amorphous InGaZnO_x (In/Ga/Zn molar ratio 3/2/1), O atom (of a hydroxyl; neighbours In at 2.14 Å (which has 5 O), In at 2.20 Å (6 O); H at 1.001 Å; 1.0 Å from the defect) at interstitial H (charge -1; as a hydroxyl; nearest metals Ga at 2.3 Å, In at 2.3 Å, In at 2.6 Å, In at 2.9 Å and Ga at 2.9 Å) by LAK on r²SCAN geometries (remark: such values missed their lab check; a learned potential made the glass; it may ionize in a larger cell; metals trap two of the electrons, and in HSE06 such forms are almost never as stable as charge +1) -> ¹⁷O quadrupole coupling constant (C_Q) 5.06 MHz, EFG asymmetry parameter η 0.42